| Formula | Symmetry | Case | Method | Remark | Result |
|---|---|---|---|---|---|
| diffusion of the interstitial H along the Σ11 (113)[1-10] symmetric tilt grain boundary in fluorite CoSi2 | - | - | RPBE | not checked against measurements | migration energy barrier in the [1-10] direction 0.69 eV; migration energy barrier in the [33-2] direction 0.82 eV; migration barrier along the easiest direction, referenced to bulk 0.48 eV; migration barrier in the easiest direction minus the bulk's, plus the segregation energy 0.00 eV |
| cubic hafnium carbide | Fm-3m, No. 225 | interstitial Os (Os_i) diffusion | PBEsol on r2SCAN geometries | not checked against measurements | migration energy for three-dimensional diffusion 0.91 eV; transition-state solution energy of Os, highest saddle, vs. elemental bulk Os 10.54 eV |
| anatase (titanium dioxide) | - | interstitial Ca (Ca_i) diffusion, path: the lowest for long-range travel, charge +2 | DFT-PBEsol | not checked against measurements | activation barrier for hopping 0.77 eV |
| hexagonal zirconium | P6_3/mmc, No. 194 | vacancy-mediated migration of Ga, substituting for Zr, as a complex with a vacant Zr site | RPBE on r2SCAN geometries | not checked against measurements | barrier to migration parallel to the (001) plane 0.81 eV; upper bound on the 3D migration barrier 0.91 eV; highest saddle-point energy for solute jumps, relative to the most stable solute–vacancy pair 0.81 eV; impurity–vacancy binding energy (positive if attractive) 0.03 eV |
| cubic silver | Fm-3m, No. 225 | vacancy-mediated migration of Ti, substituting for Ag, as a complex with a vacant Ag site | RPBE on r2SCAN geometries | not checked against measurements | migration energy for three-dimensional diffusion 0.78 eV; highest saddle-point energy for solute jumps, relative to the most stable solute–vacancy pair 0.78 eV; impurity–vacancy binding energy (positive if attractive) 0.01 eV |
| Ta2C | P-3m1 | Na migration by the vacancy mechanism, on Ta's site, paired with a vacancy of Ta | optB86b-vdW on r2SCAN geometries | not checked against measurements; activation energies built on it missed their lab check | barrier to migration parallel to the (001) plane 3.89 eV; upper bound on the 3D migration barrier 6.54 eV; highest saddle-point energy for solute jumps, relative to the most stable solute–vacancy pair 2.51 eV |
| TaN | P-6m2 | Cd migration by the vacancy mechanism, on Ta's site, paired with a vacancy of Ta | PBEsol on r2SCAN geometries | not checked against measurements; activation energies built on it missed their lab check | barrier to migration parallel to the (001) plane 3.59 eV; upper bound on the 3D migration barrier 4.27 eV; highest saddle-point energy for solute jumps, relative to the most stable solute–vacancy pair 1.56 eV |
| cubic tantalum | Im-3m, No. 229 | interstitial Be (Be_i) diffusion | optB86b-vdW on r2SCAN geometries | not checked against measurements; activation energies built on it missed their lab check | migration energy for three-dimensional diffusion 0.28 eV |
| hexagonal Ti2AlN | P6_3/mmc, No. 194 | vacancy-mediated migration of La, substituting for Al, as a complex with a vacant Al site | optB86b-vdW on r2SCAN geometries | not checked against measurements; activation energies built on it missed their lab check | barrier to migration parallel to the (001) plane 1.13 eV; highest saddle-point energy for solute jumps, relative to the most stable solute–vacancy pair 1.13 eV |
| diffusion of the interstitial O along the coincidence interface of Si-terminated CoSi2(111) with Si-terminated 3C-SiC(111) | - | periodic interface cell with 9:13 surface cells, 13.9° between the lattices, SiC strain 1.5% × 1.5% | RPBE | the same calculation in r2SCAN missed its lab check; an idealized interface; some host atoms leave their sites in the lowest form | migration energy barrier in the [-101] direction 2.13 eV; migration energy barrier in the [1-21] direction 2.13 eV; migration barrier along the easiest direction, referenced to bulk 1.25 eV; migration barrier in the easiest direction minus the bulk's, plus the segregation energy -0.72 eV |
| cubic nickel monoaluminide | Pm-3m, No. 221 | vacancy-mediated migration of Os, substituting for Ni, as a complex with a vacant Ni site | RPBE on r2SCAN geometries | not checked against measurements; activation energies built on it missed their lab check | migration energy for three-dimensional diffusion 3.52 eV; highest saddle-point energy for solute jumps, relative to the most stable solute–vacancy pair 3.52 eV |
| orthorhombic molybdenum mononitride | Pnma, No. 62 | vacancy-mediated migration of La, substituting for Mo, with an Mo vacancy partner, cell setting b < c < a | DFT-r2SCAN | not checked against measurements; the perfect host can distort, which makes this less sure; a structure wasn't relaxed in its final electronic state; activation energies built on it missed their lab check | diffusion barrier along [010] 3.48 eV; upper bound on E_m for in-plane migration in (100) 4.27 eV; upper bound on the 3D migration barrier 4.31 eV; highest saddle-point energy for solute jumps, relative to the most stable solute–vacancy pair 0.18 eV |
| Ti2CN | I41/amd | Cr migration by the interstitial mechanism, an ordered alloy | optB86b-vdW on r2SCAN geometries | not checked against measurements | diffusion barrier along [100] 0.56 eV; migration energy for three-dimensional diffusion 0.99 eV; transition-state solution energy of Cr, highest saddle, vs. elemental bulk Cr 7.45 eV |
| Nb | Im-3m | Na migration by the vacancy mechanism, on Nb's site, paired with a vacancy of Nb | optB86b-vdW on r2SCAN geometries | not checked against measurements | migration energy for three-dimensional diffusion 0.72 eV; highest saddle-point energy for solute jumps, relative to the most stable solute–vacancy pair 0.10 eV; impurity–vacancy binding energy (positive if attractive) 0.55 eV |
| diffusion of the interstitial H in bulk tetragonal MoSi2 | - | - | DFT-PBEsol | the same calculation in r2SCAN missed its lab check | barrier to migration 0.42 eV |
| cubic Mo3Al | Pm-3n, No. 223 | vacancy-mediated migration of Pd, substituting for Mo, as a complex with a vacant Mo site | DFT-r2SCAN | not checked against measurements; an upper bound; activation energies built on it missed their lab check | diffusion barrier along [010] 3.46 eV; upper bound on the 3D migration barrier 3.85 eV; highest saddle-point energy for solute jumps, relative to the most stable solute–vacancy pair 2.53 eV |